Formula & Space group & Functional & Result \\
\hline
Tm$_2$S$_3$ & P2$_1$/m & DFT-r2SCAN & n-type DOS effective mass 0.85 m_0; CB effective density of states at 300 K 2e+19 per cm³; energy of the next conduction band above the lowest one 0.61 eV; valence-band hole effective mass 0.77 m_0; density of states effective mass of holes 1.3 m_0; effective density of states for holes at T = 300 K 3.6e+19 per cm³ \\
Cs$_2$RbGaBi$_2$ & Ibam & r2SCAN shifted to the HSE06 gap with spin–orbit coupling & long-wavelength refractive index 3.41; high-frequency dielectric constant 11.6; refractive index n (λ = 589 nm) 2.90; static electronic birefringence 0.420; optical anisotropy Δn (589 nm) 0.394; threshold energy for direct absorption of 1 per micrometer 0.38 eV \\
Ca8CuN2 & C2/m & DFT-r2SCAN & T$_{vis}$ of a 10 nm film 60 %; spectral width of the hyperbolic regime 0.00 eV; mean imaginary dielectric constant ε₂ due to interband transitions at wavelengths of 800 to 2500 nm 19 \\
Hf$_3$VRu$_2$ & P4/mmm & DFT-r2SCAN & Hf 5d partial density of states at the Fermi level per eV per Hf atom 0.22; V 3d partial density of states at the Fermi level per eV per V atom 0.19; Ru 4d partial density of states at the Fermi level per eV per Ru atom 0.13 \\